| crystal | symmetry | functional | energy of mixing ΔE<sub>mix</sub> (reference states: GaAlSSe<sub>2</sub> and GaAlSTe<sub>2</sub>, both in space group Cc) [meV atom⁻¹] |
|---|---|---|---|
| Al2 Ga2 S2 Se3 Te1 | P1 | PBEsol+D3 | 3.425 |